At the hybrid DFT (HSE06) level, Fe on Ga's site next to interstitial F in wurtzite GaN [P63mc] (charge -1, spin 5/2, about Cs symmetry, nucleus: F with 1 Fe at 1.95 Å and 2 Ga at 1.99 Å, part of the defect, 1.95 Å from the atom with the most spin) (remark: in a test radical the isotropic part was over 25% off the all-electron value) shows a ¹⁹F isotropic hyperfine interaction A$_{iso}$ of 71.8 MHz and a ¹⁹F dipolar hyperfine coupling T (A∥ = A$_{iso}$ + 2T) of 27.9 MHz.

According to PBEsol on HSE06 geometries, substitutional fluorine on the oxygen site in zircon (ZrSiO$_{4}$) (charge 0, spin 1/2, about Cs symmetry, nucleus: Zr with 7 O at 2.06 to 2.28 Å and 1 F at 2.28 Å, 3.91 Å from the atom with the most spin) (remark: hardly checked against measurements for such a metal; this charge is never the stable one; much of the isotropic part may be the PAW potential's error; the isotropic part is numerically unsure by about 3 MHz; the orbital term is left out, and may be large; the isotropic part lacks core polarization) has an isotropic component of the ⁹¹Zr hyperfine tensor of 7.77 MHz.

At the r2SCAN+rVV10 level, NbCl5 adsorbed on TiN(111), with a full layer of NH in the places of the next N (coverage 1.08 per nm², intact) (remark: an idealized termination) shows a deformation energy of the surface of 0.09 eV, an adsorbate distortion energy of 0.30 eV, a ΔE$_{int}$ of the deformed adsorbate and slab of -2.11 eV, a non-local dispersion part of the adsorption energy of -0.48 eV, a ΔE$_{ZPE}$ on adsorption of 0.00 eV and a highest normal-mode wavenumber of the adsorbate in the harmonic approximation of 447 cm-1.

At the harmonic transition-state theory on r2SCAN+rVV10//rev-vdW-DF2 level, the reaction SiH3N(CH3)2* → N(CH3)2* + SiH3* on Si-terminated tetragonal MoSi2(112) precovered with 19.4 Mo per nm² (1.24 nm² cell) (remark: the same calculation in rev-vdW-DF2 missed its lab check on clean surfaces' barriers; the surface itself rearranges; the layer rearranges into a lower form than its reference; an adsorbed state may be short-lived; it may split as it lands; the barrier may be too high, as the path starts above the reactants' lowest state; the layer rearranges into a higher form than its reference, and a lower one may exist; may be too fast, as any rise to the separated fragments isn't counted) shows a log10 k$_{f}$(200 °C) in s⁻¹ of -0.8, a log10 k$_{f}$(300 °C) in s⁻¹ of 1.6 and a log10 k$_{f}$(400 °C) in s⁻¹ of 3.2.

At the r2SCAN ΔSCF on r2SCAN+rVV10 geometries level, a C atom (bonded to 3 H and O) of intact adsorbed MeOH on Al$_{2}$O$_{3}$(1-102) (α phase, clean surface) (surface coverage 0.82 nm⁻²) (remark: not checked against measurements) shows a C 1s CLS (reference: C bonded to 3 H and O in gas-phase MeOH) of -0.42 eV, an initial-state part of the C 1s shift (relative to C bonded to 3 H and O in gaseous MeOH) of 0.83 eV and a final-state (screening) part of the C 1s shift (relative to C bonded to 3 H and O in gaseous MeOH) of -1.25 eV.

At the PBEsol on rescaled r2SCAN geometries level, a freestanding 1.76 nm (100) film of intermetallic Nb$_{3}$Al [No. 223] (13-atomic-layer film at 300 K, mixed Al–Nb termination at each surface, current flow along the less conducting <100> direction in the film plane) (remark: not checked against measurements; functionals differ widely on its moments) shows a ballistic conductance normalised to width of 9.74 G₀/nm, a ballistic conductance per unit cross-sectional area of 0.433 ×10¹⁵ S/m², a bulk-normalized ballistic conductance per area of 0.448 and a conductivity ratio σ/σ$_{bulk}$ assuming equal, constant relaxation times of 0.280.

At the r2SCAN with semicore states level, an O atom (bonded to 2 In and 2 Zn at 1.99 to 2.37 Å) in a-InZnO (In:Zn = 2:1) (undefected host, quenched structure no. 7) (remark: such values missed their lab check; a learned potential made the glass) shows a nuclear quadrupole coupling constant C_Q of ¹⁷O of 3.46 MHz.

At the hybrid DFT (HSE06) level, the complex formed by substitutional magnesium on the hafnium site and substitutional tantalum on the hafnium site in ordered Hf$_{0.5}$Zr$_{0.5}$O$_{2}$ [No. 7] (polar orthorhombic phase, Hf and Zr in alternate (001) planes, charge -2, spin 1/2, about C1 symmetry, nucleus: Mg with 6 O at 2.07 to 2.30 Å, part of the defect, 3.59 Å from the atom with the most spin) shows a N↑ − N↓ in the atom's Voronoi cell of 0.000 electrons.

According to hybrid DFT (HSE06), substitutional titanium on the yttrium site in cubic Y$_{2}$O$_{3}$ (charge 0, spin 1/2, on the Y site with 6 O at a mean 2.28 Å, about S6 symmetry, nucleus: Y with 6 O at 2.25 to 2.32 Å, 3.46 Å from the atom with the most spin, mean of 6 alike) (remark: hardly checked against measurements for such a metal; the isotropic part lacks core polarization) has an isotropic part of the ⁸⁹Y hyperfine tensor of -1.09 MHz and an anisotropic ⁸⁹Y hyperfine parameter b (A∥ = a + 2b) of -0.10 MHz.

At the DLPNO-CCSD(T)/CBS//B3LYP-D4 plus ωB97M-V/SMD solvation with no outer waters level, the aqueous equilibrium [TiO(OH)4]²⁻ + C4H6O5 ⇌ [Ti(C4H3O5)(OH)3]²⁻ + 2 H2O (ligand, in any protonation state: L-malate) (remark: not checked against measurements, and ωB97M-V/SMD's mean absolute error on binding constants is 9.3 log units) shows a common logarithm of the reaction equilibrium constant at 25 °C of 22.1.

According to DFT-PBEsol, the band of the antisymmetric C-H stretch of CH3 bonded to C (4 modes per cell) at the reacting site before the step ZnEt* → Zn* + Et* (earlier: ZnEt2 dissociates at its bond to Et) on Ir(111) (clean) (slab model with a cell area of 1.0 nm²) (remark: not checked against measurements) has an infrared band strength per cell for out-of-plane polarisation of 13 km/mol.

According to r2SCAN on r2SCAN+rVV10 geometries, a surface Si atom (bonded to H and 2 Si, and to C of the adsorbate; 1.4 Å below the adsorbate-free surface's top heavy atom) beside reacted COS (inserted into a surface Si-Si bond) on Si(100)(2×1) with 0.5 ML OH and 0.5 ML H paired on each dimer, with OH confined to one side of the row (surface coverage 0.85 nm⁻²) (remark: the surface is metastable, as it has a lower form; other products may be lower) has a Bader charge on Si in the ground state of 1.34 e and a q$_{Bader}$(Si) with the core hole (hole charge included) of 0.08 e.

At the r2SCAN ΔSCF level, the complex formed by substitutional gallium on the zirconium site and substitutional yttrium on the zirconium site in m-ZrO$_{2}$ (charge -2, atom: Y with 7 O at 2.17 to 2.41 Å, part of the defect) (remark: such values missed their lab check, which had only other elements) shows an Y 3d core-level binding energy shift relative to substitutional Y on the Zr site in charge state -1 of 0.03 eV, an initial-state contribution to the Y 3d core-level shift relative to substitutional Y on the Zr site in charge state -1 of 0.05 eV and a final-state contribution to the Y 3d core-level shift relative to Y on the Zr site in charge state -1 of -0.02 eV.

At the HSE06 + transition-state theory with r2SCAN prefactors level, H interstitial in amorphous Ga-Zn-O (Ga:Zn = 1:1) (S4 (162-atom structural model)) (remark: a learned potential made the glass; the activation energy is too high, to judge by measurements) shows a log₁₀(D / cm² s⁻¹) in charge state +1 at 100 °C of -16.3, a log₁₀(D / cm² s⁻¹) in charge state +1 at 200 °C of -13.1, a log₁₀(D / cm² s⁻¹) in charge state +1 at 300 °C of -11.0 and a log₁₀(D / cm² s⁻¹) in charge state +1 at 400 °C of -9.7.

At the rev-vdW-DF2 level, an ordered monolayer of the carboxylic acid C13H26O2 (R-COOH → RCOO* + ½ H2, R = dodecyl) on bare CoSi2(111), ending in a Si-Co-Si trilayer (packing density 4.1 molecules/nm², 2 per supercell) (remark: this kind of calculation missed its lab check; such tilts were far too large) shows an average cant angle of the tails, measured from the surface normal of 40 °.

At the hybrid DFT (HSE06) level, the complex formed by substitutional nitrogen on the oxygen site and substitutional nitrogen on the oxygen site in ferroelectric orthorhombic HfO$_{2}$ (charge -1, spin 1/2, on the O site with 3 Hf at a mean 2.10 Å and the O site with 4 Hf at a mean 2.18 Å, about C1 symmetry, nucleus: O with 3 Hf at 2.02 to 2.16 Å, 2.71 Å from the atom with the most spin) (remark: this charge is never the stable one; the electron may be partly the host's own) shows a PAW-sphere p spin population of the atom of 0.025 electrons.

At the rev-vdW-DF2 level, Al(CH3)3 adsorbed on Al/Ni-terminated NiAl(110) precovered with 1.2 iPr-dad per nm² (1.64 nm² cell, iPr-dad: 1,4-diisopropyl-1,4-diazabutadiene) shows a nearest-neighbour Al_ads–Ni_surf distance of 2.69 Å, a shortest bond from adsorbate Al to surface Al of 3.12 Å and a largest Al-C bond length inside the adsorbate of 2.02 Å.

At the DD-PBE0 on HSE06 geometries level, substitutional technetium on the zinc site in zinc oxide (ZnO) (charge +1, spin 2, about Cs symmetry, nucleus: Zn with 4 O at 1.93 to 2.03 Å, 2.99 Å from the atom with the most spin, mean of 2 alike) (remark: the isotropic part lacks core polarization) shows an a$_{iso}$(⁶⁷Zn) of 3.79 MHz and a ⁶⁷Zn anisotropic hyperfine constant b (A∥ = a + 2b) of 0.14 MHz.

According to RPBE on rescaled r2SCAN geometries, a freestanding 0.43 nm (10-11) film of niobium silicide (NbSi$_{2}$) [No. 180] (11 atomic planes thick, silicon outermost on each side, initially 0.67 Å from the silicon plane beneath) (remark: this method missed its lab check on elements' work functions; the relaxation wasn't fully converged) has a Φ of 4.72 eV.

At the RPBE//rev-vdW-DF2 level, CH$_{3}$CHOH on the methylcyclopentadienyl-modified Ru(0001) slab (initial MeCp surface density 1.9 per nm²) (periodic surface cell of 1.59 square nanometres) (remark: the same calculation in rev-vdW-DF2 missed its lab check on clean surfaces; the clean surface's cell may differ in width) shows an adsorption energy relative to that on the clean surface (positive = destabilized) of 0.26 eV.

According to transition-state theory with Eckart tunneling on PW6B95-D3(BJ)//ωB97X-D3(BJ), MoBr$_{4}$ + HCOOH → Mo(HCOO)Br$_{3}$ + HBr (gas-phase protonolysis) (remark: the same calculation in ωB97M-V missed its lab check on rates) has a common logarithm of the high-pressure limiting rate coefficient in cm³ molecule⁻¹ s⁻¹ at 100 °C of -19.3, a common logarithm of the high-pressure limiting rate coefficient in cm³ molecule⁻¹ s⁻¹ at 200 °C of -18.1, a common logarithm of the high-pressure limiting rate coefficient in cm³ molecule⁻¹ s⁻¹ at 300 °C of -17.2 and a common logarithm of the high-pressure limiting rate coefficient in cm³ molecule⁻¹ s⁻¹ at 400 °C of -16.6.

At the PBEsol on rescaled r2SCAN geometries level, I bound to the Al vacancy in intermetallic RhAl [No. 221] (I coordinated by 8 Rh and 6 Al, vacancy formation energy included, I from HI releasing H$_{2}$, removed Al referenced to elemental Al) (remark: not checked against measurements) shows a solution energy E$_{sol}$ excluding zero-point energy of 6.10 eV and a solution energy including r2SCAN zero-point energy of 6.11 eV.

According to r2SCAN+rVV10, perovskite SrHfO$_{3}$ with 1 In and 1 Ta both substituting for Hf per 8 formula units (most stable configuration found, cell and ions fully relaxed, P-1 symmetry) (remark: not checked against measurements) has a normalized projection of the VBM onto O atoms of 0.86, a normalized projection of the VBM onto In atoms of 0.09, a Ta-projected weight of the conduction band edge of 0.49, a Hf-projected weight of the conduction band edge of 0.37 and an O-projected weight of the conduction band edge of 0.09.

At the DFT (r2SCAN) level, polar orthorhombic (Pca21) HfO2 with Gd on 6.25% of the cation sites and compensating vacancies on 1.56% of the O sites ((001) film at -2% biaxial strain, one quasi-random Hf30Gd2O63 cell, lowest unconstrained path found for polarization reversal in 32 formula units) (remark: not checked against measurements; the path passes a structure below both polar states) shows an energy barrier for polarization reversal of 29.2 meV per formula unit.